Simulation summary

Calculations on InAlP₂ in the P-4m2 structure with 6.25% substitution of In by Sn (6.8×10²⁰ cm⁻³) (non-SOC calculation, ordered alloy host at its undoped r2SCAN lattice constants, periodic neutral impurity array) with HSE06 on r2SCAN geometries (remark: not checked against measurements; unreliable, as the coarse k-mesh may polarize the carriers falsely; its carriers are neither clearly free nor bound) yield a magnetic moment per dopant atom of 0.99 μ_B, a Sn local moment of 0.16 μ_B and a magnetization on the sites adjacent to Sn of 0.27 μ_B.
With GGA-PBEsol, we obtain for the band of the O-H stretch of weakly hydrogen-bonded OH bonded to Si (the lower in wavenumber of 2 such; one mode per cell) at the reacting site after the step O-H* + HfCp2Me2 → O-Hf(C5H5)2Me* + CH4 on α-cristobalite SiO2(101) with 4.9 single silanols per nm² (1.6 nm² cell) (remark: not checked against measurements; the product may have lower forms) an infrared intensity per cell for polarization perpendicular to the surface of 240 km/mol.
With r2SCAN+rVV10//rev-vdW-DF2, we obtain for the reaction CO* → C* + O* on Ru/Si-terminated CsCl-type RuSi(110) precovered with 14.4 Si per nm² (in-plane cell area 0.97 nm²) (remark: the same calculation in rev-vdW-DF2 missed its lab check on clean surfaces' barriers; the surface itself rearranges) an activation energy of the reverse reaction from the separately adsorbed products of 3.40 eV, an E_TS relative to the gas-phase reactant of 0.52 eV and a transition-state energy relative to that on the clean surface, both referenced to the gas phase of -0.48 eV.
With r2SCAN+rVV10//rev-vdW-DF2, we obtain for an adlayer of acac on Pt(111) (1.29 nm² cell, acac: acetylacetonate) (remark: not checked against measurements; at best metastable in rev-vdW-DF2) an average formation energy per adsorbate at a coverage of 6.2 nm⁻², relative to gas-phase CH₄, H₂O and H₂ of 6.48 eV.
Calculations on a free-standing 0.76 nm diameter [100] nanowire of HfN in Fm-3m (18 atoms per repeat, as Hf9N9) with PBEsol on rescaled r2SCAN geometries (remark: not checked against measurements) yield an energy per atom relative to the bulk crystal at 0 K of 0.821 eV atom⁻¹ and an effective surface energy γ_eff at 0 K (excess energy per nominal area) of 2.21 J m-2.
Calculations on a surface O atom (bonded to 3 Zn, and to Ga of the adsorbate; 1.6 Å below the adsorbate-free surface's top heavy atom) beside reacted GaMe3 (split into C2H6Ga (on F and O) and CH3 (on Zn)) on fluorinated wurtzite ZnO(10-10), with 11.9 F per nm² (coverage 0.75 per nm²) with r2SCAN on r2SCAN+rVV10 geometries (remark: the surface is metastable, as it has a lower form; other products may be lower) yield an atoms-in-molecules (AIM) charge on O in the ground state of -1.26 e and a Q_Bader of O (final state, incl. core-hole charge) of -0.80 e.
With HISS, we obtain for a vacancy–Y defect pair (VO–YHf) in monoclinic HfO₂ (at the O site with 3 Hf neighbors (average distance 2.08 Å), spin moment 1 μB in the 0 charge state and 0 μB in the -1 charge state) (remark: such barriers missed their lab check, and real ones can be far lower) a height of the crossing point above the initial-state minimum in the configuration coordinate diagram, electron capture at q = 0 of 0.05 eV and a Marcus barrier for conduction-band electron capture by the 0 charge state of 0.04 eV.
With r2SCAN-D4//ωB97X-D3(BJ), we obtain for In(CH₃)₃ + (CH₃)₃CNH₂ → In((CH₃)₃CNH)(CH₃)₂ + CH₄ (protonolysis, gas phase) an enthalpy change of the reaction at 298 K of -50.8 kJ mol⁻¹.
With r2SCAN+rVV10, we obtain for rock-salt MgO with 2 Y on Mg sites and 1 Mg vacancy in a 16-formula-unit supercell (most stable configuration found, fully relaxed cell, C2 symmetry) (remark: not checked against measurements) an ECN of Y of 5.8, a largest deviation of Y from its ideal lattice site of 0.16 Å and a largest deviation of O from its ideal lattice site of 0.19 Å.
Calculations on an O vacancy with added 2 H near the interface of amorphous Al2O3 on β-Ga2O3(-201) (0.7 Å into the amorphous Al2O3 from interface 2) with r²SCAN (remark: one site in one model; a lower structure may be missing; not checked against measurements) yield a total detachment energy of 2 H to free atoms at unchanged charge state +2 of 4.80 eV.
Calculations on an O atom (neighbours Zn at 1.94 Å (which has 4 O), In at 2.10 Å (5 O), Zn at 2.15 Å (4 O), Zn at 2.18 Å (5 O), Zn at 2.26 Å (5 O)) in amorphous In-Zn oxide (In:Zn = 1:2) (defect-free, quenched sample 5, 1 eV broadening, energy scale calibrated to ZnO's measured peak) with r2SCAN with half a core hole (remark: not checked against measurements; a learned potential made the glass) yield an O K-edge XANES peak height (absolute cross section, peak 1 of 3) of 1.12 Mb, an O K-edge XAS peak cross-section (peak 2 of 3) of 1.03 Mb and an O K-edge XAS peak height (absolute cross section, 3rd of 3 peaks) of 0.72 Mb.
With r2SCAN+rVV10, we obtain for a Mo atom (in a molecule with no bond to the surface; bonded to 12 C) of intact adsorbed Mo(C6H6)2 on amorphous Al₂O₃ with a surface OH density of 7.2 nm⁻² (areal coverage of 0.90 per square nanometer) (remark: one small patch, and a learned potential made the glass; the surface is metastable, as it has a lower form) a minimum Mo–C bond length of 2.26 Å, a maximum Mo–C bond length of 2.30 Å and a vertical distance above the highest heavy atom of the adsorbate-free surface of 1.8 Å.